Simulation summary

a-InGaZnO4 model prepared by cooling at 270 K/ps, O atom (bonded to 1 Ga and 2 Zn; 3.78 Å from the defect) at an O vacancy (charge +2; the missing O was bonded to 2 In and 1 Zn; nearest metals Zn at 2.0 Å, In at 2.5 Å, In at 2.6 Å, Zn at 2.8 Å and Zn at 3.0 Å)
functional: r²SCAN
remark: such values missed their lab check; a learned potential made the glass; includes a lasting rearrangement of the glass
¹⁷O QCC (C_Q): -3.61 MHz
electric-field-gradient (EFG) asymmetry η: 0.87